First-principles data

Crystal  Space group  Functional  Result
Bi2Ac3Te  Immm, #71  r2SCAN+rVV10  band centre from the Fermi level (filled shells, Bi 6p) -2.45 eV; electrons per atom (filled shells, Te 5s) 1.6; band centre from the Fermi level (filled shells, Te 5s) -12.17 eV; electrons per atom (filled shells, Te 5p) 4.4; band centre from the Fermi level (filled shells, Te 5p) -3.98 eV
ZrCuKTeS2  Cmcm, #63  r2SCAN+rVV10  band centre from the Fermi level (filled shells, Te 5s) -11.97 eV; electrons per atom (filled shells, Te 5p) 4.7; band centre from the Fermi level (filled shells, Te 5p) -3.42 eV; electrons per atom (filled shells, S 3p) 4.8; band centre from the Fermi level (filled shells, S 3p) -4.12 eV